When Ti3Ta2Ru4Co (110) (P4mm) (8.6 Å thin film) is calculated with HSE06 hybrid DFT, the electron work function is 4.62 eV.
When the neutral Au vacancy (VAu) (site 3 of 3) in Sr2Au4ZnGe3 (P-4m2) (30-atom supercell, referenced to the pure elements) is calculated with PET-OMat-S (machine-learned potential), the ΔEf is 1.34 eV.
When the (100) surface of LaRhGa3 (I4mm) (6.4 Å film) is calculated with r2SCAN meta-GGA, the electron work function is 3.91 eV.
When a neutral Co antisite on the Ta site (CoTa) in TaNbRu4Co2 (Pmm2) (32-atom supercell, referenced to the pure elements) is calculated with DFT (PBEsol), the ΔEf is 2.07 eV.